{"formula": "CoFeSe4", "sg": "#14", "xc": "DFT (r2SCAN)", "PDOS(EF) of cobalt 3d orbitals per eV per atom of Co": 0.51, "PDOS(EF) of iron 3d orbitals per eV per atom of Fe": 0.42, "PDOS(EF) of selenium 4p orbitals per eV per atom of Se": 0.17}
{"formula": "AcCa2PaSb4", "sg": "#10", "xc": "r2SCAN+rVV10", "average net Bader charge per Ca atom [e]": 1.43, "average net Bader charge per Ac atom [e]": 1.73, "average net Bader charge per Pa atom [e]": 1.72, "average net Bader charge per Sb atom [e]": -1.58}
{"formula": "InSe2Ta", "sg": "#187", "xc": "DFT (r2SCAN)", "average volume per atom [A^3/atom]": 23.1}
{"formula": "CuPd5Te8", "sg": "F-43m", "xc": "r2SCAN+rVV10", "dip position in the reflection spectrum [nm]": 610, "reflectivity at the bottom of the spectral dip [%]": 54}